* MgHg4Se3Te2 (R3m): PET-OMat-S (machine-learned potential) bulk modulus 38 GPa
* ScTaO4 (Cmmm): HSE06 computed band gap 3.7 eV
* CdGeN2 (R3m): GGA-PBE volume 14 Å³/atom
* ScNi2Se3F (P-6m2): PET-OMat-S (machine-learned potential) elastic constant C44 33.68 GPa, Poisson's ratio (Hill average) 0.325, longitudinal speed of sound in a polycrystal 4.728 km/s, transverse speed of sound in a polycrystal 2.407 km/s, elastic Debye temperature 312.1 K